hexagonal ErNiAl [P-62m] | r²SCAN | interband ε2 (3 eV) 13 | interband ε2 (5 eV) 7.0
monoclinic PbCd2Br6 [C2/m] | r2SCAN+rVV10 | electrons per atom (filled shells, Pb 6s) 2.0 | band centre from the valence band top (filled shells, Pb 6s) -6.42 eV | electrons per atom (filled shells, Pb 6p) 1.4 | electrons per atom (filled shells, Cd 4d) 10 | band centre from the valence band top (filled shells, Cd 4d) -7.56 eV | electrons per atom (filled shells, Br 4p) 5.5